Simulation summary

| formula | space group | case | theory | remark | result |
|---|---|---|---|---|---|
| AlI2–Cl bond-breaking step AlClI2* → AlI2* + Cl* on Al-terminated D023-ZrAl3(110) | - | - | harmonic transition-state theory on optB88-vdW//rev-vdW-DF2 | the same calculation in rev-vdW-DF2 missed its lab check on barriers | log10 of the forward rate constant in s⁻¹ (200 °C) 11.7; log10 of the forward rate constant in s⁻¹ (300 °C) 11.9; log10 of the forward rate constant in s⁻¹ (400 °C) 12.0; log10 of the backward rate constant in s⁻¹ (300 °C, per site at unit coverages) 11.0; log10 of the reaction probability per collision from the gas (300 °C) 0.0 |
| anatase TiO2 | - | Sc_Ti, charge 0, spin 1/2, about C2v symmetry, nucleus: O with 2 Ti at 2.09 Å and 1 Sc at 2.24 Å, with the most spin | PBEsol on HSE06 geometries | a lower, rearranged state exists | isotropic ¹⁷O hyperfine coupling a -25.4 MHz; axial ¹⁷O hyperfine coupling b (A∥ = a + 2b) -98.3 MHz; quadrupole coupling eQVzz/h of ¹⁷O -10.3 MHz; net spin on the atom (in its Voronoi cell) 0.680 electrons |
| hexagonal La2O3 | - | (H_i + Al_La) complex, charge 0, spin 1/2, about C1 symmetry, nucleus: O with 4 La at 2.33 to 2.39 Å, 2.39 Å from the atom with the most spin | PBEsol on HSE06 geometries | this charge is never the stable one; the cell is far too small for this state | isotropic ¹⁷O hyperfine coupling a -0.14 MHz; axial ¹⁷O hyperfine coupling b (A∥ = a + 2b) -3.07 MHz; quadrupole coupling eQVzz/h of ¹⁷O 0.77 MHz; net spin on the atom (in its Voronoi cell) 0.065 electrons |
| α-cristobalite SiO2(101) with a single-silanol density of 4.9 nm⁻² | - | gain peak (mostly the O-H stretch of hydrogen-bonded OH bonded to Si) in the infrared difference spectrum (after less before, reacting groups only, field normal to the surface, 20 cm-1 line width) of the step B-O-H* + HfCl4 → B-O-HfCl3* + HCl (earlier: BCl3 binds at O-H and loses Cl as HCl, then H2O replaces the grafted group's Cl with OH, releasing HCl (twice)), 1.6 nm² supercell | r2SCAN+rVV10 | not checked against measurements; the product may have lower forms | infrared intensity gained (per cell, as that of one line of the same height) 210 km/mol |
| an O vacancy with added NH near the interface of amorphous SiO2 on monolayer MoS2 | - | 1.8 Å into the amorphous SiO2 from interface 1 | r2SCAN+rVV10 | one site in one model; not checked against measurements | passivation reaction energy (negative if exothermic) exchanging atoms with N2 molecules and H2 molecules (Fermi level at mid-gap of monolayer MoS2) -3.51 eV; passivation reaction energy (negative if exothermic) from NH3, releasing H2 (Fermi level at mid-gap of monolayer MoS2) -2.51 eV |
| TaN | P-62m | Ge_Ta, lowest of the nonequivalent sites, elemental-reference or zero-vacancy-energy bounds for the rich limits, equilibrium with other compounds disregarded | RPBE on r2SCAN geometries | not checked against measurements; may not be converged with the cell's size | solution energy (Ta-rich, Ge from bulk Ge) 3.34 eV; solution energy (N-rich, Ge from bulk Ge) 1.38 eV |
| first intermediate in the aqueous cleavage of the Si-O bond of Si(OH)2-O in the ring Si(OH)2O(SiH2O)3 (a cluster model of SiO2) by HF2⁻ with NH4⁺ | - | 3 further explicit waters, etchant at 1 mol/L, its parts already together, associative path; at this point: adduct | ωB97M-V/SMD//B3LYP-D4 | - | Si-O Wiberg bond order (bond to the leaving group) 0.64; intrinsic atomic orbital charge on the central Si 1.90 e; intrinsic atomic orbital charge on the leaving O -1.00 e; Si-F Wiberg bond order (new bond) 0.45 |
| non-crystalline In–Ga–Zn oxide with [In]:[Ga]:[Zn] = 3:2:1 | - | O atom (bonded to 2 In and 1 Ga; 2.76 Å from the defect) at an O vacancy (charge +2; the missing O was bonded to 4 In; nearest metals In at 2.4 Å, In at 2.4 Å, In at 2.6 Å, In at 2.7 Å and Ga at 3.3 Å) | HSE06 on r2SCAN geometries | such values missed their lab check; a learned potential made the glass; includes a lasting rearrangement of the glass | quadrupole coupling C_Q of ¹⁷O 5.30 MHz |
| beta-Si3N4 | P63/m | (P_Si + Ge_Si) complex, μ_tot(q = 0) = 1 μB, μ_tot(q = -1) = 0 μB, q = -1 in a metastable atomic configuration | DD-r2SCAN | one charge is never the lowest (negative U); such values missed their lab check | relaxation energy (charge 0, from the geometry of charge -1) 1.76 eV; Huang Rhys factor (charge 0, from the geometry of charge -1) 42; effective phonon energy (charge 0, along the 0/-1 configuration coordinate) 39 meV; relaxation energy (charge -1, from the geometry of charge 0) 1.38 eV; Huang Rhys factor (charge -1, from the geometry of charge 0) 32; effective phonon energy (charge -1, along the 0/-1 configuration coordinate) 38 meV |
| non-crystalline SiC hydrogenated to 42 at.% H (cell formula Si40C44H60) | - | reaction Si-Si + HBr → Si-Br + H-Si of one molecule with one Si-Si bond, at one 2.39 Å bond picked for a low transition state, for a low product and as typical, with the attacked Si bonded to 2 C and 2 Si, and the leaving Si to 1 H, 2 C and 1 Si at angles of 98°, 116° and 116° to the bond | r2SCAN+rVV10 | this method missed its lab check on reaction energies; the glass is a bond-switching model | reaction energy (from the free gas and the empty glass, negative if favourable) -0.41 eV |
| non-crystalline In–Ga–Zn oxide with [In]:[Ga]:[Zn] = 2:3:1 | - | Ga atom (bonded to 4 O at 1.82 to 1.94 Å), melt-quench model no. 6, without defects | LAK on r2SCAN geometries | such values missed their lab check; a learned potential made the glass | quadrupole coupling C_Q of ⁷¹Ga 21.3 MHz |
| aqueous Si(CH3)2(NH2)-NHSiH3 + H3PO4 + H3O⁺ reaction (Si–N cleavage, SiCN cluster model) | - | explicit solvation by 3 extra waters, 1 molar etchant in preassociated form, associative channel, distinct from the lowest channel identified | LC-ωPBE-D3(BJ)/SMD//B3LYP-D4 | this method missed its lab check; rough, as a constrained structure stands in for a saddle; ωB97M-V's Si-N barriers are far below those from measured etch rates | Gibbs energy barrier at 25 °C (largest rise from the reactants or any minimum reached first) 34.5 kJ/mol |
| solid Fe(C9H10BN6)2 (C9H10BN6 has SMILES c1cnn([BH-](n2cccn2)n2cccn2)c1) | - | molecular solid, space group: P42/ncm, formula units per primitive cell: 4 | rev-vdW-DF2 | - | density 1.525 g/cm³; lattice constant a 16.888 Å; lattice constant c 7.358 Å; lowest optical phonon wavenumber at Γ 7 cm-1 |
| monoclinic ZrO2 | - | (Cl_O + Ca_Zr) complex, charge -2, spin 1/2, on the O site with 3 Zr at a mean 2.09 Å, about C1 symmetry, nucleus: O with 4 Zr at 2.12 to 2.37 Å, 2.13 Å from the atom with the most spin | HSE06 | - | isotropic ¹⁷O hyperfine coupling a 2.25 MHz; axial ¹⁷O hyperfine coupling b (A∥ = a + 2b) -6.03 MHz; quadrupole coupling eQVzz/h of ¹⁷O 0.30 MHz; field-gradient asymmetry η 0.67; net spin on the atom (in its Voronoi cell) 0.068 electrons; net p spin on the atom (in its PAW sphere) 0.011 electrons |
| AbC AcB-stacked antiparallel heterobilayer of CdCl2 on ZrSe2 | - | sites labeled bottom to top, uppercase for anions and lowercase for cations, strained to the same lattice parameter | rev-vdW-DF2 with spin-orbit coupling | not checked against measurements | valence band maximum relative to the vacuum above (at Γ) -5.578 eV; share of the valence band maximum on layer 1 from the bottom 100 %; share of the valence band maximum on layer 2 from the bottom 0.00 %; conduction band minimum relative to the vacuum above (at M) -5.253 eV; share of the conduction band minimum on layer 1 from the bottom 100 %; share of the conduction band minimum on layer 2 from the bottom 0.00 % |
| 4H-SiC(0001), with one OH on each top Si atom | - | band of the O-H stretch of hydrogen-bonded OH bonded to Si (11 modes per cell) at the reacting site before the step O-H* + HfCl4 → O-HfCl3* + HCl, 1.0 nm² cell | PBEsol | not checked against measurements; an idealized termination; rough, from few k-points | infrared intensity (per cell, summed over both in-plane directions) 4900 km/mol |
| otherwise clean InN(10-10) | - | reaction Ga(CH3)2* → GaCH3* + CH3* (decomposition of an adsorbed fragment; the group's CH3 moves to a surface In atom that is three or more bonds from its site, and its Ga atom bonds to a surface N atom that is two bonds from its site) at two bonded surface atoms (In-H and N-Ga(CH3)2), 1.61 nm² cell | transition-state theory on rev-vdW-DF2//r2SCAN+rVV10 | r2SCAN+rVV10 missed its lab check on barriers | log10 of the rate constant of crossing the barrier in s⁻¹ (400 °C) 9.0; log10 of the rate constant of crossing the barrier in s⁻¹ (550 °C) 9.6; log10 of the rate constant of crossing the barrier in s⁻¹ (700 °C) 10.0 |
| second intermediate in the aqueous cleavage of the Si-N bond of Si(NH2)2-NH in the ring Si(NH2)2NH(SiH2NH)3 (a cluster model of silicon nitride) by acid hydrolysis with H3O⁺ | - | 3 further explicit waters, etchant at 1 mol/L, associative path; at this point: adduct | B3LYP-D4/C-PCM | - | Si-N distance (bond to the leaving group) 1.756 Å; Si-O distance (new bond) 1.792 Å; angle between the new bond and the bond to the leaving group 88 degrees |
| Al7InN8 | Cm | Ir_In, atomically ordered alloy | r2SCAN | - | distance from the Ir atom to its nearest neighbour, N (charge +2) 1.93 Å; displacement of the Ir atom from the lattice site (charge +2) 0.12 Å; distance from the Ir atom to its nearest neighbour, N (charge +1) 1.97 Å; displacement of the Ir atom from the lattice site (charge +1) 0.17 Å; distance from the Ir atom to its nearest neighbour, N (charge 0) 2.02 Å; displacement of the Ir atom from the lattice site (charge 0) 0.12 Å |
| non-crystalline In–Ga–Zn oxide with [In]:[Ga]:[Zn] = 10:1:1 | - | In atom (bonded to 6 O at 2.10 to 2.41 Å), melt-quench model no. 5, without defects | r2SCAN with semicore states | such values missed their lab check, which had only other elements; a learned potential made the glass | quadrupole coupling C_Q of ¹¹⁵In 248 MHz |
| H-covered AlN(0001) | - | neutral P atom on N's site, H on three of every four top atoms, 1.00 nm² cell | r2SCAN+rVV10 | includes a rearrangement of the surface | change in the cell's outward dipole (with P in the second atomic layer, from the slab with P in the sixth atomic layer) 0.37 e Å |
| AlCu3 | Pmmn | free-standing (100) slab, 1.26 nm thick,, 6-layer slab (a shorter than b), T = 300 K, transport along [001] | PBEsol on rescaled r2SCAN geometries | not checked against measurements | ballistic conductance per width 14.5 G₀/nm; ballistic conductance per cross-sectional area 0.895 ×10¹⁵ S/m²; ratio to the bulk's ballistic conductance per area 0.935; ratio to the bulk's conductivity (at the same constant relaxation time) 0.850 |
| AlTi | P4/mmm | L1₀, constrained uniaxial strain normal to (110), lateral strains zero | RPBE | past the first instability in r2SCAN | true tensile stress (at 12% tensile strain) 14.3 GPa; true tensile stress (at 15% tensile strain) 16.0 GPa; true tensile stress (at 18% tensile strain) 17.2 GPa; true tensile stress (at 21% tensile strain) 17.8 GPa; true tensile stress (at 24% tensile strain) 18.1 GPa; true tensile stress (at 27% tensile strain) 18.1 GPa |
| Mg_Ta substitutional defect in amorphous TaB2 | - | site-averaged | RPBE on r2SCAN geometries | not checked against measurements; a learned potential made the glass; sites were chosen for an easy hop of the host's atom | binding energy to a neighbouring Ta vacancy (positive if they attract) 0.08 eV; barrier to hop into a neighbouring Ta vacancy 0.75 eV; activation energy of the vacancy hop relative to Ta's own (barrier difference less binding) -1.43 eV |